First-principles data

r2SCAN run on ClEu6F13 (space group No. 143) (remark: the magnetic order is undecided) finished: magnetization M = 2.00 Bohr magnetons per atom
r2SCAN run on Ir3Ni2Pt3 (space group No. 123) (remark: the magnetic order is undecided) finished: magnetization M = 0.35 Bohr magnetons per atom
vdW-DF-cx run on CsNdTe2 (space group No. 166) (remark: 4f moments left out) finished: magnetization M = 0.00 Bohr magnetons per atom
r2SCAN run on C2Sn2Ti3 (space group No. 166) finished: magnetization M = 0.00 Bohr magnetons per atom
r2SCAN+rVV10 run on MgSe3Sr2 (space group No. 36) finished: magnetization M = 0.00 Bohr magnetons per atom
r2SCAN run on BHf9Re4 (space group No. 194) finished: magnetization M = 0.00 Bohr magnetons per atom
r2SCAN+rVV10 run on ZnCl2 (space group P42/nmc) finished: magnetization M = 0.00 Bohr magnetons per atom
r2SCAN run on BiCoHf2 (space group No. 129) (remark: the magnetic order is undecided) finished: magnetization M = 0.24 Bohr magnetons per atom
HSE06 run on InI (space group Fm-3m) finished: magnetization M = 0.00 Bohr magnetons per atom
r2SCANh run on O24Sn7Sr8Te (space group No. 2) finished: magnetization M = 0.00 Bohr magnetons per atom
r2SCAN run on AlBeGaO4 (space group No. 148) finished: magnetization M = 0.00 Bohr magnetons per atom
optB86b-vdW run on Hg2K2Pd (space group No. 64) finished: magnetization M = 0.00 Bohr magnetons per atom